rutile (titanium dioxide), point defect Mo$_{Ti}$, charge +1, spin 1/2, about Cs symmetry, nucleus: Ti with 6 O at 1.91 to 2.02 Å, 2.99 Å from the atom with the most spin, mean of 2 alike
functional: PBEsol on HSE06 geometries
remark: not checked against measurements; its structure isn't quite that of the measured centre
e²qQ/h of ⁴⁷Ti: -14.6 MHz

tetragonal strontium titanate (I4/mcm), point defect Mo$_{Ti}$, charge 0, spin 1, about C4h symmetry, nucleus: Ti with 6 O at 1.88 to 1.99 Å, 3.9 Å from the atom with the most spin, mean of 2 alike
functional: PBEsol on HSE06 geometries
remark: not checked against measurements; some of the distortion may be the host's own
e²qQ/h of ⁴⁷Ti: -9.49 MHz